Computed values

formula & method & result \\
\hline
Σ3(111) grain boundary in Cu with C in hole 1 and its roomy atom taken out and O for its tight atom, in a 7-fold cell & PET-MAD (a learned potential) & segregation energy normalised per defect -0.293 eV; GB energy 0.149 J m⁻²; excess volume 0.601 Å \\
Bi migration along the Si⁰-Si³⁺-O path at a rough Si(001)/SiO2 interface under +6.0% strain (entry 19, Si-Si bond length 2.35 Å, Si-O-Si angle 140°) & PET-MAD (a learned potential) & formation energy (reference: atom in c-Si) 2.12 eV; energy barrier for the hop 0.384 eV \\
Σ = 11 (113) boundary in copper containing one B interstitial at position 1 and one H interstitial at position 3 & PET-MAD (a learned potential) & segregation energy normalised per defect -0.346 eV; GB energy -0.704 J m⁻²; excess volume 0.869 Å \\
As for Si in the film (site 2, with 2 Ge and 2 Si as neighbours) at a contact of amorphous Ti0.50(Si,Ge)0.50 on Si0.5Ge0.5, sample 11 & PET-MAD (a learned potential, unrelaxed) & impurity segregation energy from the bulk -0.436 eV \\
N hopping along Si³⁺-S(for O)-Si³⁺ at a rough Si(001)/SiO2 interface (across 21: Si-O-Si 146°) & PET-MAD (a learned potential) & formation energy (reference: atom in c-Si) 0.758 eV; energy barrier for the hop 0.36 eV \\
indium dopant replacing silicon at site 1 of atomic plane 5 (coordinated by 4 Si) at the interface between silicon and amorphous Ti0.50Si0.50, sample 10 & r2SCAN (VASP, relaxed) & impurity segregation energy from the bulk -0.299 eV; n-SBH change 0.919 eV; extra volume due to the impurity atom 5.88 Å^3 \\
As hopping along Si⁰-Si³⁺-O at a Si(001)/SiO2 interface, model A (entry 5: Si-Si 2.33 Å, Si-O-Si 131°) & r2SCAN (VASP, on a learned potential's structure) & reaction energy ΔE for the diffusion step 2.96 eV; energy barrier for the hop 3.07 eV \\
H hopping along Si⁰-Si²⁺-CH2(for O) at a Si(110)/SiO2 interface, model H (entry 20: Si-Si 2.40 Å, Si-O-Si 129°) & PET-MAD (a learned potential) & reaction energy ΔE for the diffusion step 0.720 eV; energy barrier for the hop 1.70 eV \\
sulfur interstitial at site 3 (3 Ti, 1 Ge and 3 Si neighbours) in an amorphous Ti0.50(Si,Ge)0.50 contact layer on Si0.5Ge0.5 (sample 10) & a tunnelling model on r2SCAN (VASP, relaxed) & log10(ρc [Ω·cm²]) -9.17 \\
the insertion of Al(CH3) into H3SiH2Si-OSiH3 & MP2 (Psi4) & E_bind of the complex 20.91 kJ mol⁻¹; barrier to insertion -8.95 kJ mol⁻¹; ΔE_rxn -193.51 kJ mol⁻¹ \\
B for Si in plane 4 (site 8, with 4 Si as neighbours) at a contact of amorphous Ti0.50Si0.50 on Si, wide sample 7 & r2SCAN (VASP, relaxed) & impurity segregation energy from the bulk -0.402 eV; n-SBH change 0.371 eV; extra volume due to the impurity atom -12.4 Å^3 \\
sulfur dopant replacing silicon at site 2 of atomic plane 3 (coordinated by 4 Si) at the interface between silicon and amorphous Ti0.50Si0.50, sample 21 & a tunnelling model on HSE06 + SOC & log10(ρc [Ω·cm²]) -9.40 \\